- AlSiSe [R3̄m]: r2SCAN+rVV10 mean Bader charge on aluminum atoms 2.07 e, mean Bader charge on silicon atoms -0.58 e, mean Bader charge on selenium atoms -1.49 e
- LaGaBr₄ [C2/m]: r2SCAN+rVV10 mean Bader charge on lanthanum atoms 2.00 e, mean Bader charge on gallium atoms 0.69 e, mean Bader charge on bromine atoms -0.67 e
- VAuGa [P4/nmm]: r2SCAN mean Bader charge on vanadium atoms 0.47 e, mean Bader charge on gold atoms -0.56 e, mean Bader charge on gallium atoms 0.09 e
- La2TaIr4Si3 [P-4m2]: r2SCAN mean Bader charge on lanthanum atoms 1.58 e, mean Bader charge on tantalum atoms 1.30 e, mean Bader charge on iridium atoms -1.59 e, mean Bader charge on silicon atoms 0.64 e
- GdFe4P12 [Im-3]: r2SCAN mean Bader charge on gadolinium atoms 1.71 e, mean Bader charge on iron atoms 0.28 e, mean Bader charge on phosphorus atoms -0.23 e
- Rb2VSe5 [C2]: r2SCAN+rVV10 mean Bader charge on rubidium atoms 0.82 e, mean Bader charge on vanadium atoms 1.42 e, mean Bader charge on selenium atoms -0.61 e
- Mg₃(TeO₃)₂Cl₂ [C2/m]: r2SCAN+rVV10 mean Bader charge on magnesium atoms 1.76 e, mean Bader charge on tellurium atoms 2.34 e, mean Bader charge on chlorine atoms -0.84 e, mean Bader charge on oxygen atoms -1.38 e
- CaCuAl₃ [Pnma]: r2SCAN mean Bader charge on calcium atoms 1.29 e, mean Bader charge on copper atoms -2.69 e, mean Bader charge on aluminum atoms 0.46 e
- C₂₅H₃₂F₆NO₂PRu [P1]: r2SCAN+rVV10 mean Bader charge on nitrogen atoms -1.31 e, mean Bader charge on hydrogen atoms 0.09 e, mean Bader charge on ruthenium atoms 0.76 e, mean Bader charge on carbon atoms 0.04 e, mean Bader charge on phosphorus atoms 3.99 e, mean Bader charge on oxygen atoms -1.20 e
- Li2ScPuSe4 [P2/m]: r2SCAN mean Bader charge on lithium atoms 0.91 e, mean Bader charge on scandium atoms 1.82 e, mean Bader charge on plutonium atoms 1.71 e, mean Bader charge on selenium atoms -1.34 e
- CuFeCr₄Se₄S₄ [F4̄3m]: r2SCAN mean Bader charge on copper atoms 0.61 e, mean Bader charge on iron atoms 1.06 e, mean Bader charge on chromium atoms 1.34 e, mean Bader charge on selenium atoms -0.83 e, mean Bader charge on sulfur atoms -0.92 e
- UAu₂Sn [I4/mmm]: r2SCAN mean Bader charge on uranium atoms 1.69 e, mean Bader charge on gold atoms -0.94 e, mean Bader charge on tin atoms 0.20 e
- Sr6Y3Cu8FeO22 [P2/m]: r2SCAN+U mean Bader charge on strontium atoms 1.62 e, mean Bader charge on yttrium atoms 2.24 e, mean Bader charge on copper atoms 1.15 e, mean Bader charge on iron atoms 1.94 e, mean Bader charge on oxygen atoms -1.26 e
- NdRuGe [P4/nmm]: r2SCAN mean Bader charge on neodymium atoms 1.36 e, mean Bader charge on ruthenium atoms -0.70 e, mean Bader charge on germanium atoms -0.65 e
- La5In2Sb [I4/mcm]: r2SCAN mean Bader charge on lanthanum atoms 1.01 e, mean Bader charge on indium atoms -1.62 e, mean Bader charge on antimony atoms -1.84 e
- Cs₂TlCl₅ [Pnma]: r2SCAN+rVV10 mean Bader charge on cesium atoms 0.88 e, mean Bader charge on thallium atoms 1.38 e, mean Bader charge on chlorine atoms -0.63 e